Simulation summary

Q: What does r2SCAN meta-GGA give for an O atom (bonded to 1 In, 2 Ga and 1 Zn; 3.39 Å from the defect) at an O vacancy holding one H (charge -1; as H on metal; the missing O was bonded to 3 In and 1 Zn; nearest metals Ga at 1.7 Å, In at 1.7 Å, In at 2.5 Å, In at 2.9 Å and Zn at 3.2 Å) in amorphous mixed oxide of indium, gallium and zinc in the atomic proportions 4:1:1 (remark: such values missed their lab check; a learned potential made the glass; metals trap two of the electrons, and in HSE06 such forms are almost never as stable as charge +1)?
A: The ¹⁷O quadrupole coupling constant (C_Q) is 1.58 MHz and the EFG asymmetry parameter η is 0.14.

Q: What does optB88-vdW//rev-vdW-DF2 give for surface-bound CH2OH on IrSi (011) in the b < a < c axis setting, Si-terminated (remark: the same calculation in rev-vdW-DF2 missed its lab check)?
A: The formation energy w.r.t. CH4(g) + H2O(g) + H2(g) is 0.83 eV.

Task: estimate the r2SCAN ΔSCF on r2SCAN+rVV10 geometries result for an N atom (bonded to 2 C) of intact adsorbed 1,2,4-triazole on Ru(0001) with 1 ML of H in fcc sites (surface coverage 0.99 nm⁻²) (remark: not checked against measurements).
Answer: initial-state part of the N 1s shift (relative to N bonded to 2 C in gaseous triazole, after adding the adsorbate-free surface's work function) 1.12 eV

Task: estimate the r2SCAN+rVV10 result for the reaction SiH2(g) + H* → SiH3* (insertion in a surface bond) at a surface C atom on H-covered (000-1) surface of 4H-SiC (cell cross-section 0.98 nm² parallel to the surface).
Answer: Si-C internuclear distance across the new bond in the optimized product structure 1.86 Å and Si-H internuclear distance across the new bond in the optimized product structure 1.49 Å

Task: estimate the r2SCAN meta-GGA result for O_N in the TiN(001)/a-HfO2/TiN(001) stack (outermost electrode layer at interface 1, site coordinated by 5 Ti, 8.6×10¹³ cm⁻²) (remark: one site in one model).
Answer: shortest bond distance from the O atom, to a neighboring Ti 2.05 Å and QTAIM atomic charge of O -1.40 e

Q: What does r2SCAN+rVV10 give for antipolar orthorhombic (Pbca) Hf0.5Zr0.5O2 with Al on 6.25% of the cation sites, Y on 6.25% of the cation sites and compensating vacancies on 3.12% of the O sites (stress-free, one quasi-random Hf14Zr14Al2Y2O62 cell)?
A: The effective coordination number of aluminum is 5.4, the average bond length lav of Al is 1.931 Å, the effective coordination number of hafnium is 6.7, the average bond length lav of Hf is 2.125 Å, the effective coordination number of zirconium is 6.5 and the average bond length lav of Zr is 2.135 Å.

Q: What does B2GP-PLYP-D3(BJ)//ωB97X-D3(BJ) give for the gas-phase dissociation Ru(dmbd)(CO)3 → Ru(dmbd)(CO)2 + CO (dmbd: 2,3-dimethylbutadiene) (remark: not checked against measurements)?
A: The dissociation energy at 0 K is 1.87 eV.

Task: estimate the r2SCAN+rVV10 result for a free-standing (001) film of 6 cation layers cut from monoclinic (P21/c) Hf0.5Zr0.5O2 (Hf and Zr in alternate planes, at +3% biaxial strain, bare) (remark: not checked against measurements).
Answer: ⟨M–O⟩ bond length of 2-coordinated surface O atoms 2.05 Å, average Bader charge of 2-fold coordinated surface O -1.29 e, ⟨M–O⟩ bond length of 3-coordinated surface O atoms 2.10 Å and average Bader charge of 3-fold coordinated surface O -1.32 e

Q: What does HSE06 on r2SCAN geometries give for an O atom (bonded to 2 In and 1 Ga; 2.89 Å from the defect) at an O vacancy holding two H (charge +2; as one H on metal and a hydroxyl; the missing O was bonded to 2 In and 1 Zn; nearest metals In at 2.1 Å, Zn at 2.1 Å, In at 2.2 Å, Ga at 2.9 Å and Zn at 3.4 Å) in InGaZnO4 quenched into the amorphous state at 3 K ps⁻¹ (remark: such values missed their lab check; a learned potential made the glass)?
A: The ¹⁷O quadrupole coupling constant (C_Q) is 5.29 MHz.

Task: estimate the optB88-vdW//r2SCAN+rVV10 result for an inhibitor layer of aniline (bound by aniline → C6H6N* + H*) on clean, unfunctionalized surface of amorphous Al2O3 (cell footprint 1.11 nm²) (remark: r2SCAN+rVV10 missed its lab check on layers' densities and losses; one patch of a glass that a learned potential made).
Answer: reaction energy per additional molecule on increasing the coverage from 0 to 0.9 nm⁻² -1.91 eV, reaction energy per additional molecule on increasing the coverage from 0.9 to 1.8 nm⁻² -1.39 eV, reaction energy per additional molecule on increasing the coverage from 1.8 to 2.7 nm⁻² -1.46 eV and reaction energy per additional molecule on increasing the coverage from 2.7 to 3.6 nm⁻² -0.92 eV

Task: estimate the r2SCAN-D4//ωB97X-D3(BJ) result for the ligand-exchange pathway from SiH2Cl2 + AlCl3 to SiHCl3 + AlHCl2 in the gas phase (remark: not checked against measurements).
Answer: H(TS) − H(separated reactants) at 298 K on the singlet (S = 0) surface 57.7 kJ mol⁻¹

Q: What does ωB97M-V//ωB97X-D3(BJ) give for the gas-phase ion-pair dissociation e⁻ + CF3CF2CH3 → CF3CF2CH2⁺ (rearranged) + H⁻ + e⁻ (parent molecule: 1,1,1,2,2-pentafluoropropane) (remark: not checked against measurements)?
A: The thermochemical threshold Eth(0 K) is 11.75 eV.

Task: estimate the binary-encounter-Bethe (BEB) theory on Hartree-Fock orbitals with an ωB97M-V threshold result for gaseous InH3(NH3) (name: amminetrihydridoindium) (remark: not checked against measurements).
Answer: maximum total electron-impact ionization cross section 8.63 Å² and position of the maximum in the electron ionisation cross-section 71 eV

Q: What does r2SCAN + spin-orbit coupling + Boltzmann transport with a constant mean free path give for NiRhP (P4/nmm) (r2SCAN structure) (remark: not checked against measurements)?
A: The transverse orbital magnetoresistance ratio averaged over three axes for field times mean free path of 100 T nm is 1.0 %, the transverse orbital magnetoresistance ratio averaged over three axes for field times mean free path of 1000 T nm is 39 %, the longitudinal orbital magnetoresistance Δρ/ρ at Bℓ = 100 T nm, averaged over three axes is 0.88 % and the longitudinal orbital magnetoresistance Δρ/ρ at Bℓ = 1000 T nm, averaged over three axes is 23 %.

Q: What does ωB97M-V//ωB97X-D3(BJ) give for the ligand-exchange pathway from AlCl3 + Si2H6 to AlHCl2 + SiH3SiH2Cl in the gas phase (remark: not checked against measurements)?
A: The H(products) − H(reactants) at 298 K is 58.5 kJ mol⁻¹, the molar Gibbs energy change on reaction at 100 °C and a pressure of 1 bar is 50.1 kJ mol⁻¹, the molar Gibbs energy change on reaction at 200 °C and a pressure of 1 bar is 47.9 kJ mol⁻¹, the molar Gibbs energy change on reaction at 300 °C and a pressure of 1 bar is 45.8 kJ mol⁻¹ and the molar Gibbs energy change on reaction at 400 °C and a pressure of 1 bar is 43.7 kJ mol⁻¹.

Q: What does CCSD(T)//ωB97X-D3(BJ) give for gaseous C2H5F (name: fluoroethane)?
A: The vertical ionization energy is 12.65 eV and the adiabatic IP is 11.48 eV.